Computed values

Q: What does ωB97M-V//ωB97X-D3(BJ) give for gaseous BF2(OH2) (name: aquadifluoroboron)?
A: The B 2s share of the orbital emptied by vertical ionization is 37 %, the B 2p share of the orbital emptied by vertical ionization is 30 %, the F 2p share of the orbital emptied by vertical ionization is 14 %, the O 2p share of the orbital emptied by vertical ionization is 6 %, the share of the orbital emptied by vertical ionization that lies outside the free atoms' occupied shells is 9 % and the root-mean-square radius of the orbital emptied by vertical ionization is 1.4 Å.